Calculated properties

compound  system  functional  remark  result
gaseous GeCl(OH)  name: chloro(hydroxo)germanium  binary-encounter-Bethe (BEB) theory on G0W0 levels//ωB97X-D3(BJ)  this method missed its lab check  σ_max (total electron-impact ionization) 8.78 Å²
gaseous AuCl(PH3)  name: chloro(phosphine)gold  binary-encounter-Bethe (BEB) theory on G0W0 levels//ωB97X-D3(BJ)  not checked against measurements  σ_max (total electron-impact ionization) 15.2 Å²; energy of the electron-impact ionisation cross-section maximum 68 eV
gaseous Zr(OMe)3(OSiMe3)  name: trimethoxo(trimethylsiloxo)zirconium  binary-encounter-Bethe (BEB) theory on G0W0 levels//ωB97X-D3(BJ)  not checked against measurements  σ_max (total electron-impact ionization) 34.2 Å²; energy of the electron-impact ionisation cross-section maximum 77 eV
gaseous La(allyl)3  name: tris(allyl)lanthanum  binary-encounter-Bethe (BEB) theory on Hartree-Fock orbitals with an ωB97M-V threshold  not checked against measurements  σ_max (total electron-impact ionization) 28.2 Å²; energy of the electron-impact ionisation cross-section maximum 70 eV
gaseous Sn(OAc)  name: (acetato)tin  binary-encounter-Bethe (BEB) theory on Hartree-Fock orbitals with an ωB97M-V threshold  this method missed its lab check  σ_max (total electron-impact ionization) 10.8 Å²
gaseous GaMeF2  name: difluoro(methyl)gallium  binary-encounter-Bethe (BEB) theory on G0W0 levels//ωB97X-D3(BJ)  this method missed its lab check  σ_max (total electron-impact ionization) 8.06 Å²
gaseous NbO(OH)  name: hydroxooxoniobium  binary-encounter-Bethe (BEB) theory on G0W0 levels//ωB97X-D3(BJ)  not checked against measurements  σ_max (total electron-impact ionization) 9.35 Å²; energy of the electron-impact ionisation cross-section maximum 78 eV
gaseous Ge(vinyl)  name: vinylgermanium  binary-encounter-Bethe (BEB) theory on Hartree-Fock orbitals with an ωB97M-V threshold  this method missed its lab check  σ_max (total electron-impact ionization) 9.18 Å²
gaseous SnH(SiH3)  name: hydrido(silyl)tin  binary-encounter-Bethe (BEB) theory on G0W0 levels//ωB97X-D3(BJ)  this method missed its lab check  σ_max (total electron-impact ionization) 10.6 Å²
gaseous Ba(OH)  name: hydroxobarium  binary-encounter-Bethe (BEB) theory on G0W0 levels//ωB97X-D3(BJ)  this method missed its lab check; too low, as an outer core shell is left out  σ_max (total electron-impact ionization) 8.75 Å²
gaseous TeMe(OtBu)  name: (tert-butoxo)(methyl)tellurium  binary-encounter-Bethe (BEB) theory on G0W0 levels//ωB97X-D3(BJ)  this method missed its lab check  σ_max (total electron-impact ionization) 22.3 Å²
gaseous Si(NEt2)2  name: bis(diethylamido)silicon  binary-encounter-Bethe (BEB) theory on G0W0 levels//ωB97X-D3(BJ)  this method missed its lab check  σ_max (total electron-impact ionization) 32.5 Å²